PBEsol ΔSCF on r²SCAN+rVV10 geometries run on bare W(110), surface W atom (bonded to H and 10 W, and to O of the adsorbate; 0.1 Å above the adsorbate-free surface's top heavy atom) beside the adsorbed product of the step OH* → O* + H* (earlier: OH is adsorbed alone), coverage 0.88 per nm² (remark: its lab check passed, but had no case like this; the product may have lower forms) finished: W 4f7/2 BE (vs. EF, one-point calibration to experiment) = 31.52 eV, tungsten 4f7/2 core-electron binding energy shift (ΔCEBE) from the same level in the substrate = 0.13 eV
r²SCAN+rVV10 run on ordered Mg0.5Zn0.5Se [P-4m2, no. 115], point defect Y_{Mg}, alloy with ordered site occupancies finished: nearest-neighbour Y–Se distance, charge state +1 = 2.73 Å, magnitude of the Y displacement from its lattice site for defect charge +1 = 0.02 Å
HSE06 ΔSCF on r²SCAN+rVV10 geometries run on Si(100)-(2×1) with one NH2 and one H coadsorbed on each dimer in a non-alternating arrangement along the row, Si atom (bonded to 3 Cl and Si, and to N of the surface) of intact adsorbed Si2Cl6, surface coverage 0.85 nm⁻² (remark: not checked against measurements) finished: BE(Si 2p3/2) − BE(Si 2p3/2, Si bonded to 3 Cl and Si in Si2Cl6 gas) = -2.42 eV
HISS run on near-interface Mo vacancy in the amorphous SiO2/monolayer MoS2 stack, 3.1 Å into the monolayer MoS2 from interface 1, at a site bonded to 6 S, Fermi level at the VBM of monolayer MoS2, against bcc Mo (remark: one site in one model; a broken-symmetry spin state; a hybrid's energy for a metal is a doubtful reference; not checked against measurements) finished: formation energy (q = 0) = 7.92 eV
HSE06 on r²SCAN geometries run on amorphous mixed oxide of indium, gallium and zinc in the atomic proportions 3:1:1, In atom (bonded to 6 O at 2.08 to 2.61 Å), defect-free quenched configuration #7 (remark: such values missed their lab check, which had only other elements; a learned potential made the glass) finished: ¹¹⁵In quadrupole coupling C_Q (eQV_zz/h) = 292 MHz
LC-ωPBE-D3(BJ)/SMD//B3LYP-D4 run on reaction of the OH⁻ anion with SiF3–OSiH3 (model compound for SiO2) that cleaves the Si–O linkage in water, extra explicit waters: 6, etchant: 1 M, mechanism: associative (remark: this method missed its lab check) finished: relative Gibbs energy of the pre-reactive complex (25 °C, separated reactants as zero) = 33.1 kJ mol⁻¹, free energy of intermediate 1 (adduct) at 25 °C with respect to the separated reactants = -76.3 kJ mol⁻¹, relative free energy of TS2 at 25 °C (Si-O bond formation, separated reactants taken as zero) = -47.0 kJ mol⁻¹, ΔG of the second intermediate vs. separated reactants (adduct, 25 °C) = -54.6 kJ mol⁻¹, G(INT3, adduct) − G(separated reactants) at 25 °C = -29.0 kJ mol⁻¹, free energy of the adduct INT4 relative to the isolated reactants at 25 °C = -38.5 kJ mol⁻¹
B3LYP-D4/C-PCM run on TS2 (Ti(OH)3-OTi(OH)3 + H3PO4, Ti–O cleavage, TiO2 cluster model, aq.), 1 further explicit water, etchant at 1 mol/L, a path on which the metal first binds the new group; at this point: H transfer finished: Ti(central)–O(leaving) bond length = 1.973 Å, magnitude of the imaginary vibrational frequency = 725 cm-1
rev-vdW-DF2 run on subsurface N_i beneath Co/Si-terminated CoSi(100), N in its lowest-energy position at 2.15–4.3 Å depth, 1.3 atoms nm⁻² finished: height h of N above the top atoms of the bare surface = -2.84 Å, shortest N–Si distance = 1.73 Å, shortest N–Co distance = 1.84 Å, Bader charge on N = -1.81 e
DD-PBE0 on HSE06 geometries run on β-Ga2O3 [C2/m, no. 12], (Si_{Ga} + Li_{Ga}) complex, charge 0, spin 1/2, on the Ga site with 4 O at a mean 1.84 Å and the Ga site with 4 O at a mean 1.84 Å, about C1 symmetry, nucleus: Ga with 4 O at 1.83 to 1.86 Å, 3.3 Å from the atom with the most spin finished: ⁶⁹Ga quadrupole coupling constant = 16.5 MHz, net spin within the atom's Voronoi cell = -0.002 electrons
LAK on r²SCAN geometries run on ZnO (space group P6_3mc) doped with 5.9×10²⁰ cm⁻³ of Y replacing 1.39% of the Zn atoms, periodically doped with neutral impurities, r2SCAN cell parameters from before doping, excluding SOC (remark: not checked against measurements) finished: doping-induced shift of the lowest VBM-derived level = -0.259 eV, VBM spectral weight (lowest split component) = 11 %, dopant-induced energy shift of the second-lowest-lying state split from the valence-band edge = 0.015 eV, weight of the second-lowest split VBM level in the spectral function = 85 %
r²SCAN+rVV10 run on gallium-doped Hf0.5Zr0.5O2 in the polar Pca2_1 phase, Ga on 12.5% of cation sites with compensating V_O on 3.12% of O sites, (001) thin film, in-plane biaxial strain -2%, one Hf14Zr14Ga4O62 quasirandom supercell, homogeneous ferroelectric switching along the Pbcm path in which O²⁻ penetrates the cation planes (remark: this method missed its lab check; includes an atom's hop to another site; real films switch at far lower fields) finished: Ec (intrinsic, max. path slope, forward) = 13.8 MV/cm, intrinsic coercive field from max. dE/dP along the path, backward switching = 11.3 MV/cm
rev-vdW-DF2 run on Mo(C6H6)2/O2 process for Mo, Mo(C6H6)2(g) + 15 O2(g) → Mo(s) + 12 CO2(g) + 6 H2O(g) (remark: this method missed its lab check, putting depositions too far uphill) finished: ΔE_elec of reaction = -63.16 eV, Gibbs free energy of reaction at 200 °C and 1 bar partial pressure of each gas = -63.91 eV, Gibbs free energy of reaction at 300 °C and 1 bar partial pressure of each gas = -64.16 eV, Gibbs free energy of reaction at 400 °C and 1 bar partial pressure of each gas = -64.43 eV